ωB97M-V/SMD//B3LYP-D4 predicts that the second transition state in the aqueous cleavage of the Hf-N bond of HfF3-NHHf(OH)3 (a cluster model of the oxidised surface of a nitride of Hf) by H2O2 (keeping its O-O bond) (3 further explicit waters, etchant at 1 mol/L, a path on which the metal first binds the new group; at this point: H transfer) has a Hf-N Wiberg bond order (bond to the leaving group) of 0.43, an intrinsic atomic orbital partial charge on the central hafnium atom of 1.85 e and an intrinsic atomic orbital (IAO) charge of the departing nitrogen of -0.98 e.